{"compound": "clean NiSi(010) slab (Miller indices referred to the Pnma cell with b shortest)", "system": "surface Si atom (bonded to 4 Ni and Si, and to N of the adsorbate; 0.2 Å above the adsorbate-free surface's top heavy atom) beside intact adsorbed Ta(NMe2)5, coverage 0.44 per nm²", "method": "r²SCAN+rVV10", "remark": "the thin slab distorts; the surface is metastable, as it has a lower form; at best metastable, as a reacted form is lower", "shortest Si-Ni bond distance [angstrom]": 2.28, "length of the longest silicon–nickel bond [angstrom]": 2.48, "Si-Si bond distance [angstrom]": 2.53, "d(Si–N_ads) [angstrom]": 1.98}